Computed values

formula, space group, theory, bulk modulus [GPa]
InGaAs2, I-42d, r2SCAN, 64
Hf3Si2, "P4/mbm, #127", r2SCAN, 150
(CH4)(S8), "P4/n, #85", r2SCAN+D4, 8
WZr15N16, "Cmmm, #65", r2SCAN, 266
RhPtTe3, "P63mc, #186", r2SCAN+rVV10, 74
sodium perruthenate, "I41/a, #88", r2SCAN, 34
ThZnN2, "R-3m, #166", r2SCAN+rVV10, 153
Sc2Hf3B2C4, P63/mmc, r2SCAN, 207